Calculated properties

formula; space group; system; functional; formation energy with Fermi level at valence band top (charge +2) [eV]; formation energy with Fermi level at valence band top (charge +1) [eV]; formation energy with Fermi level at valence band top (charge 0) [eV]; formation energy with Fermi level at valence band top (charge -1) [eV]
indium aluminum phosphide (InAl3P4); P-43m, #215; Ce_{In} defect, at the chemical potential limit most favorable to the defect; r2SCAN with HSE06 band edges; 2.27; 2.02; 2.60; 5.36